Calculated properties

When Ag_{Li} in rhombohedral LiNbO3 in R3c is calculated with HSE06 (remark: this charge state isn't settled), the distance from the Ag atom to its nearest neighbour, O (charge -1) is 2.20 Å and the displacement of the Ag atom from the lattice site (charge -1) is 0.53 Å.
When a Zn atom (bonded to 4 O; 3.90 Å from the defect) at an O vacancy (charge +2; the missing O was bonded to 1 Ga and 2 Zn; nearest metals Ga at 1.9 Å, Zn at 2.6 Å, Zn at 3.0 Å, Ga at 3.0 Å and Zn at 3.6 Å) in amorphous Ga-Zn oxide (Ga:Zn = 1:2) is calculated with r²SCAN (remark: such values missed their lab check; a learned potential made the glass), the quadrupole coupling C_Q of ⁶⁷Zn is -29.2 MHz and the field-gradient asymmetry η is 0.76.
We ran rev-vdW-DF2//r2SCAN+rVV10 on the SiH2Cl2/anatase TiO2(001) adsorption system with a bare substrate (coverage 0.78 per nm², reacted: split into SiH2Cl (on O and Ti) and Cl (on Ti), 1 Si-Cl bond opened) (remark: not checked against measurements; the real surface's reconstruction is left out; the surface is metastable, as it has a lower form; other products may be lower) and found that its reactive adsorption energy from the gas (negative if exothermic) is -2.29 eV.
We ran r²SCAN on Al_{Ge}–V_{Ge} in diamond-cubic Ge in Fd-3m (most stable geometry for each charge state) and found that its relaxation volume (charge -3, Fermi level at the valence band top) is -25.3 Å³, its relaxation volume (charge -3, Fermi level at the conduction band bottom) is -47.7 Å³, its slope of the formation energy with tensile biaxial strain in the (001) plane (charge -3, Fermi level at the valence band top) is 148 meV/%, its slope of the formation energy with tensile strain under uniaxial stress along [110] (charge -3, Fermi level at the valence band top, minimum over orientations) is -2 meV/% and its slope of the formation energy with tensile strain under uniaxial stress along [110] (charge -3, Fermi level at the valence band top, maximum over orientations) is 147 meV/%.
We ran HISS on the H interstitial near the amorphous Al2O3/bixbyite In2O3(001) interface (2.6 Å into the bixbyite In2O3 from interface 2, bonded to 1 O at charge +1, bonded to 1 In at charge -1, Fermi level at the VBM of bixbyite In2O3, against H2 molecules) (remark: one site in one model; not checked against measurements) and found that its formation energy (charge +1) is -3.37 eV, its formation energy (charge 0) is 2.73 eV and its formation energy (charge -1) is 5.39 eV.
We ran r2SCAN with a full core hole on an O atom (neighbours Ga at 1.77 Å (which has 4 O), Zn at 1.94 Å (4 O), Zn at 1.96 Å (3 O)) in underdense amorphous InGaZnO4 of density 4.75 g/cm³ (defect-free, melt-quenched sample 7, broadened by 1 eV, energy scale aligned to the experimental peak of ZnO) (remark: such values missed their lab check; a learned potential made the glass) and found that its onset of the O K-edge absorption (where the cross-section reaches 0.25 Mb) is 531.79 eV, its centroid of the O K-edge absorption (over 528 to 548 eV) is 538.49 eV, its peak energy of the O K-edge absorption (1st of 3 peaks) is 533.9 eV, its peak energy of the O K-edge absorption (2nd of 3 peaks) is 536.9 eV and its peak energy of the O K-edge absorption (3rd of 3 peaks) is 539.0 eV.
We ran r2SCAN ΔSCF on r2SCAN+rVV10 geometries on a Ga atom (bonded to 3 C, and to F of the surface) of intact adsorbed GaMe3 on AlN(0001), with three F for every four top Al atoms (coverage 1.00 per nm²) (remark: not checked against measurements; the slab has an unscreened polarization field; at best metastable, as a reacted form is lower; a bond of the surface opens) and found that its core-level Ga 2p3/2 binding-energy shift (relative to Ga bonded to 3 C in gaseous GaMe3) is 0.59 eV, its initial-state part of the Ga 2p3/2 shift (relative to Ga bonded to 3 C in gaseous GaMe3) is 1.65 eV and its final-state (screening) part of the Ga 2p3/2 shift (relative to Ga bonded to 3 C in gaseous GaMe3) is -1.06 eV.
When Fe in solid solution in Ti5Si3 in P63/mcm (chemical-potential range limited by precipitation of the pure elements or by vacancies forming spontaneously, without other compounds as competing phases) is calculated with PBEsol on r2SCAN geometries (remark: the same calculation in r2SCAN missed its lab check; this route is in doubt), the equilibrium activation energy of diffusion by Ti vacancies, from its most stable site (Ti-rich) is 6.15 eV and the equilibrium activation energy of diffusion by Ti vacancies, from its most stable site (Si-rich) is 4.33 eV.
When a Ga atom (bonded to 4 O at 1.84 to 1.93 Å) in amorphous In-Ga-O with In:Ga = 1:2 (no defects, quench #8) is calculated with HSE06 on r2SCAN geometries (remark: such values missed their lab check; a learned potential made the glass), the quadrupole coupling C_Q of ⁷¹Ga is 21.8 MHz.
When an In atom (bonded to 6 O; 2.57 Å from the defect) at interstitial H (charge +1; as a hydroxyl; nearest metals Zn at 2.2 Å, In at 2.6 Å, In at 2.7 Å, In at 2.7 Å and In at 2.9 Å) in amorphous In-Zn-O with In:Zn = 1:1 is calculated with LAK on r2SCAN geometries (remark: such values missed their lab check, which had only other elements; a learned potential made the glass; the sign means little, as η is near 1), the quadrupole coupling C_Q of ¹¹⁵In is -221 MHz.
When Sc_{Hf}–Zr_{Hf} in baddeleyite-type HfO2 (charge 0, spin 1/2, about C1 symmetry, nucleus: O with 3 Hf at 2.04 to 2.18 Å, 2.71 Å from the atom with the most spin) is calculated with PBEsol on HSE06 geometries, the isotropic ¹⁷O hyperfine coupling a is -6.40 MHz, the axial ¹⁷O hyperfine coupling b (A∥ = a + 2b) is -11.7 MHz and the net spin on the atom (in its Voronoi cell) is 0.075 electrons.
We ran PBEsol on the band of the symmetric Ru-C stretch of CH2 bonded to C and three Ru (mixed with the skeletal bend at Ru bonded to C and 9 Ru; 2 modes per cell) at the reacting site after the step ZnEt* → Zn* + Et* (earlier: ZnEt2 dissociates at its bond to Et) on bare Ru(0001) surface (A_cell = 1.0 nm²) (remark: such values missed their lab check in r2SCAN+rVV10; the product may have lower forms) and found that its harmonic wavenumber (intensity-weighted mean) is 374 cm-1.
We ran r²SCAN on the substitutionally Mo-doped Σ5 (310)[001] symmetric tilt GB in fcc Cu (0.20 nm² of GB area per Mo atom, stretched perpendicular to the GB plane at 0 K, in-plane lattice parameters fixed, bicrystal of 40 sites, 3.6 Å minimum width, GBs 12 Å apart, strain measured from the undoped bicrystal length, tension taken as positive) (remark: not fully relaxed) and found that its normal stress (at 21.75% strain) is 13.9 GPa, its normal stress (at 22.5% strain) is 13.4 GPa and its normal stress (at 24% strain) is 14.7 GPa.
When a Ga atom (bonded to 3 N at 1.93 to 1.96 Å; 1.9 Å from the defect's centre; 4.4 Å into the GaN from the interface) (the lower in binding energy of 2 such) at an N vacancy (charge +1; 3.4 Å into the GaN from the interface) in a stack of SiO2 film on the GaN(1-100) substrate is calculated with HSE06 ΔSCF (remark: atoms' shifts narrowly missed their lab check; one small model of the interface), the core-level Ga 2p binding-energy shift (relative to the same atom without the defect) is 0.50 eV.
We ran RPBE//rev-vdW-DF2 on C2H5 adsorbed on the Al-terminated NiAl(100) surface (remark: the same calculation in rev-vdW-DF2 missed its lab check) and found that its formation energy (against CH4(g) and H2(g)) is 1.00 eV.
When Se_{O} in beta-Ga2O3 in C2/m (3-coordinated O site (2 octahedral Ga neighbours), q = +2, off-center Se, phonon–free-carrier scattering excluded, N_defect = 1×10²⁰ cm⁻³, T = 300 K, RTA) is calculated with HSE06 (partly with r2SCAN force constants) + T-matrix and Boltzmann transport (remark: the same calculation in r2SCAN missed its lab check on dopants that give free carriers; the defect's scattering is probably a little low), the phonon frequency (below which 50% of the heat is carried) is 1.9 THz and the phonon mean free path (below which 50% of the heat is carried) is 69 nm.
When an In atom (bonded to 5 O; 3.95 Å from the defect) at an O vacancy holding one H (charge +1; as H on metal; the missing O was bonded to 2 In and 1 Ga; nearest metals Ga at 1.9 Å, In at 1.9 Å, In at 2.5 Å, Ga at 2.9 Å and Zn at 3.0 Å) in amorphous 2:3:1 indium-gallium-zinc oxide is calculated with LAK on r2SCAN geometries (remark: such values missed their lab check, which had only other elements; a learned potential made the glass), the quadrupole coupling C_Q of ¹¹⁵In is 333 MHz.
When the elementary step SiH3Cl* → SiH2Cl* + H* on Mo3Si(110) (Si termination) with N(CH3)2 pre-adsorbed at 3.7 per nm² (lateral cell area: 1.35 nm²) is calculated with rev-vdW-DF2 (remark: this method missed its lab check on clean surfaces' barriers; the layer rearranges into a higher form than its reference, and a lower one may exist; the search may have missed a lower arrangement of the layer), the reverse activation barrier from the separately adsorbed products is 0.08 eV, the energy of the transition state relative to the gas-phase reactant is -0.95 eV and the energy of the transition state less that on the clean surface, both relative to the gas is 0.46 eV.
We ran r²SCAN on an O atom (bonded to 2 Ga and 1 Zn at 1.84 to 1.96 Å) in amorphous Ga-Zn-O with Ga:Zn = 5:1 (no defects, quench #7) (remark: such values missed their lab check; a learned potential made the glass) and found that its quadrupole coupling C_Q of ¹⁷O is 4.74 MHz and its field-gradient asymmetry η is 0.75.
We ran RPBE//r2SCAN+rVV10 on the ligand transfer F* + SiHCl(CH3)2 → Cl* + SiHF(CH3)2, which hands Cl to a top Al atom (originally bonded to 5 F) on α-AlF3, (11-20) surface (A = 1.39 nm² per surface cell) (remark: not checked against measurements; the ligand ends on another atom) and found that its reaction energy (from the most strongly bound state found to the separated products) is 0.57 eV.
When neutral Si–O bond hydrolysis in Si(OH)F2–OSiH3 (SiO2 cluster model) in water (pure water, 2 explicit water molecules added, via the associative pathway) is calculated with DLPNO-CCSD(T)/CBS//B3LYP-D4 plus ωB97M-V/SMD solvation (remark: this method missed its lab check), the Gibbs energy of the reactant complex relative to the separated reactants (25 °C) is 17.4 kJ/mol, the Gibbs energy of the first transition state relative to the separated reactants (Si-O forms and H transfer, 25 °C) is 61.4 kJ/mol, the Gibbs energy of the first intermediate relative to the separated reactants (adduct, 25 °C) is 50.8 kJ/mol, the Gibbs energy of the second transition state relative to the separated reactants (H transfer, 25 °C) is 54.9 kJ/mol, the Gibbs energy of the second intermediate relative to the separated reactants (adduct, 25 °C) is 48.6 kJ/mol and the Gibbs energy of the third transition state relative to the separated reactants (Si-O breaks, 25 °C) is 49.7 kJ/mol.
We ran PBE0-D3(BJ)/SMD//B3LYP-D4 on H3O⁺-assisted hydrolysis of AlCl2(H2O)–NHAl(OH)2(H2O) (a cluster mimicking AlN) at the Al–N bond in water (3 additional explicit water molecules, 1 M etchant, hydrolysis) (remark: this method missed its lab check; the change with temperature is unreliable; the metal has fewer neighbors than in many solids, so may react far more easily than its film; the metal may hold too few waters; ωB97M-V's barriers on metals are below measured ones; forms with a further bridge, which can be much lower, were left out) and found that its log10 of the Eyring rate per bond in s⁻¹ (80 °C, 1 mol/L of etchant) is 4.8 and its log10 of the Eyring rate per bond in s⁻¹ (160 °C, 1 mol/L of etchant) is 5.1.
We ran r2SCAN+rVV10 on CH4 adsorbed on amorphous Ta2O5 with 4.7 OH per nm² (coverage 0.79 per nm², intact) (remark: one small patch, and a learned potential made the glass; the surface is metastable, as it has a lower form) and found that its shortest nonbonded distance from adsorbate H to surface Ta is 3.13 Å and its largest change in C-H bond length on adsorption is 0.004 Å.
We ran PBE0-D3(BJ)//ωB97X-D3(BJ) on gaseous Se(NEtMe)2 (name: bis(ethylmethylamido)selenium) (remark: not checked against measurements) and found that its vertical ionization energy is 7.64 eV, its adiabatic electron affinity (the anion is in loosely held pieces) is 0.11 eV and its anion vertical detachment energy (the anion is in loosely held pieces) is 2.01 eV.